crystal  symmetry  method  result
Co$_3$V$_2$MgSb$_3$  Cc  r2SCAN  nearest neighbours (V–Co) 2.36 Å; nearest neighbours (Co–Sb) 2.43 Å; nearest neighbours (Mg–Co) 2.61 Å
Sr2EuSbO6  R-3  r2SCAN  nearest neighbours (Sb–O) 1.99 Å; nearest neighbours (Eu–O) 2.28 Å; nearest neighbours (Sr–O) 2.52 Å
Au$_3$Ge  I4/mmm  r2SCAN  nearest neighbours (Au–Au) 2.91 Å; nearest neighbours (Au–Ge) 2.91 Å
PtNi$_3$LaB  P6/mmm  r2SCAN  nearest neighbours (Ni–B) 2.03 Å; nearest neighbours (Ni–Pt) 2.64 Å; nearest neighbours (La–Ni) 2.94 Å; nearest neighbours (La–Pt) 3.00 Å
RuSc$_3$  Pnma  r2SCAN  nearest neighbours (Sc–Ru) 2.53 Å
MgNaCsI$_4$  P2$_1$/m  r2SCAN+rVV10  nearest neighbours (Mg–I) 2.69 Å; nearest neighbours (Na–I) 3.09 Å; nearest neighbours (Cs–I) 3.72 Å
Au$_2$Cr  C2/m  r2SCAN  nearest neighbours (Cr–Au) 2.81 Å
LiN$_2$H$_6$Cl  C2/c  r2SCAN+rVV10  nearest neighbours (N–H) 1.01 Å; nearest neighbours (Li–N) 2.06 Å; nearest neighbours (Li–Cl) 2.38 Å
AuMn$_4$GeN$_2$  P$\bar{6}$m2  r2SCAN  nearest neighbours (Mn–N) 2.07 Å; nearest neighbours (Mn–Ge) 2.66 Å; nearest neighbours (Mn–Au) 2.80 Å
Fe$_2$Ni$_2$Li$_3$O$_8$  P$\bar{1}$  r2SCAN+U  nearest neighbours (Fe–O) 1.85 Å; nearest neighbours (Ni–O) 1.90 Å; nearest neighbours (Li–O) 2.04 Å
Nd6IrBr10  P-1  r2SCAN+rVV10  nearest neighbours (Nd–Ir) 2.73 Å; nearest neighbours (Nd–Br) 2.88 Å
Hf$_2$ON$_2$  P1  r2SCAN  nearest neighbours (Hf–N) 2.06 Å; nearest neighbours (Hf–O) 2.10 Å
DyK$_3$Si$_2$O$_7$  P6$_3$/mcm  r2SCAN  nearest neighbours (Si–O) 1.62 Å; nearest neighbours (Dy–O) 2.24 Å; nearest neighbours (K–O) 2.75 Å
Sc4NSe3  Cmmm  r2SCAN  nearest neighbours (Sc–N) 2.24 Å; nearest neighbours (Sc–Se) 2.65 Å
SnAuBiTe$_3$  P2$_1$/m  r2SCAN+rVV10  nearest neighbours (Au–Te) 2.77 Å; nearest neighbours (Bi–Te) 3.02 Å; nearest neighbours (Au–Sn) 3.10 Å
GaCuV$_2$  P4/mmm  r2SCAN  nearest neighbours (Cu–Ga) 2.56 Å; nearest neighbours (V–V) 2.56 Å